Simulation summary

Crystal & Symmetry & Functional & Lowest optical phonon at the zone centre (negative if imaginary) [cm⁻¹] & Resistivity from phonons at 300 K (in the basal plane) [μΩ cm] & Resistivity from phonons at 300 K (along c) [μΩ cm] & Electron-phonon coupling constant λ & Electrons' mean free path at 300 K [nm] \\
\hline
Y$_{4}$RuAg$_{3}$ & P4/mmm & PBEsol & 47.88 & 23.20 & 19.27 & 0.342 & 6.455 \\